Simulation summary

orthorhombic Hg2CdS2Br2 (I2_12_12_1, no. 24) by r2SCAN+rVV10 -> net magnetization 0.00 μB/atom
triclinic Na2TiO3 (P-1, no. 2) by HSE06 -> V/N 10.9 Å³ per atom
TiTcRuSb (F-43m) by r2SCAN+rVV10 -> enthalpy of formation -0.56 eV per atom
tetragonal TiCu4 (I4/m, no. 87) by r2SCAN -> current spin polarization (I_maj − I_min)/(I_maj + I_min) 0.0 %, minimum directional plasma frequency 2.82 eV, largest principal plasma frequency 3.99 eV, product of bulk resistivity and electron mean free path 18.9 10⁻¹⁶ Ω m², resistivity times electron mean free path along the axis where the product is smallest 12.1 10⁻¹⁶ Ω m², product of bulk resistivity and mean free path along the least favourable axis 26.1 10⁻¹⁶ Ω m²
rhombohedral LiWO3 (R3c, no. 161) by PBEsol -> V/N 10.4 Å³ per atom
tetragonal Sr2ZrGeO6 (I4/m, no. 87) by r2SCAN (remark: without LO-TO splitting) -> highest-frequency Γ mode without LO–TO splitting 826 cm⁻¹
rhombohedral Li3AlF6 (R3, no. 146) by r2SCAN -> static dielectric constant 6.9
hexagonal CsH (P6_3/mmc, no. 194) by r2SCAN+rVV10 -> enthalpy of formation -0.29 eV per atom [experimental value: CsH (NaCl type, Fm-3m): formation enthalpy = -49.9 kJ/mol (298 K)]
Y3HgInCl12 (C2/m) by r2SCAN+rVV10 -> D_calc 3.96 g/cm³, energy relative to competing phases 66 meV per atom, cohesive energy 4.07 eV per atom
tetragonal ZnNi(CN)4 (P4_2/mmc, no. 131) by r2SCAN, of the electrons alone, at long wavelengths -> RI 1.339, double refraction 0.088
trigonal Rb2TiF6 (P-3m1, no. 164) by r2SCAN -> static dielectric constant 7.0
rock-salt KCl (Fm-3m) by r2SCAN+rVV10 -> bulk elastic modulus 21 GPa [experimental value: bulk modulus = 17.5 GPa (295 K)]
ε-TaN (P-62m, no. 189) by r2SCAN -> enthalpy of formation -1.36 eV per atom [experimental value: TaN (phase not stated): formation enthalpy = -58.2 kcal/mol (298 K)]
Cs4MoRe2O12 (I-42d) by HSE06 -> calculated energy gap 4.98 eV
hexagonal LaNi4Zn (P-6m2, no. 187) by PBEsol -> 300 K nanowire resistivity for a square cross section 8 nm on a side 33.0 μΩ-cm
orthorhombic LiAlF4 (Cccm, no. 66) by PBE0 -> enthalpy of formation -3.54 eV per atom
trigonal ordered Rb0.5Na0.5NbS2 (P-3m1, no. 164) by r2SCAN -> V/N 19.5 Å³ per atom
rhombohedral BaBiO3 by r2SCAN -> D_calc 7.90 g/cm³, energy relative to competing phases -20 meV per atom, cohesive energy 4.56 eV per atom [experimental value: BaBiO3 (orthorhombic): density = 7.88 g/cm³]
MoPo2Se2 (P-6m2) by r2SCAN+rVV10, from the Fermi surface -> mean free-carrier plasma frequency ω_pl 6.43 eV
Nb4CuBe (P4/mcc) by r2SCAN with the coupling to phonons -> γ (r2SCAN) 15.09 mJ/(mol K²)
cubic NaW2O6 (Fm-3m, no. 225) by r2SCAN -> V/N 12.5 Å³ per atom
hexagonal ScIr3B2 (P6/mmm, no. 191) by r2SCAN -> solar-weighted absorptance of a planar surface 51 %, plasmonic figure of merit −ε′/ε″ at 633 nm 0.00, reflectance R at λ = 633 nm 46 %, visible light transmission (VLT) at 10 nm film thickness 28 %, difference in reflectivity between polarization directions at a wavelength of 633 nm 6 points, median-to-maximum ratio of the plasma frequencies along the three principal axes 0.99
rhombohedral CaSb2Se2S2 (R-3m, no. 166) by r2SCAN+rVV10 -> V/N 25.5 Å³ per atom
K2PdPb (Fm-3m) by r2SCAN -> enthalpy of formation 0.26 eV per atom
PbLu2I2 (P-3m1) by optB86b-vdW -> D_calc 7.98 g/cm³, DOS(E_F) 0.115 per eV per atom
trigonal Bi2Te3 (P-3m1, no. 164) by r2SCAN, of the electrons alone, at long wavelengths -> double refraction 1.145, RI 4.461 [experimental value: Bi2Te3 (R-3m): refractive index = 9 (at 15000 nm)]
Tl2Bi (P-62m) by r2SCAN -> V/N 33.3 Å³ per atom
Tm2Ir5B4 (Fmmm) by r2SCAN -> V/N 13.5 Å³ per atom
tetragonal ScNbH4 (P4/mmm, no. 123) by PBEsol -> 300 K nanowire resistivity for a square cross section 8 nm on a side 40.3 μΩ-cm, phonon-limited resistivity–density product at room temperature 101.4 μΩ cm g/cm³
VO(AsO4) (Pnma) by r2SCAN -> D_calc 3.77 g/cm³, energy relative to competing phases -18 meV per atom, cohesive energy 4.97 eV per atom
trigonal SrMg5Sb4 (P-3m1, no. 164) by r2SCAN+rVV10 -> net magnetization 0.00 μB/atom
orthorhombic AgS2 (Pnnm, no. 58) by r2SCAN -> enthalpy of formation -0.08 eV per atom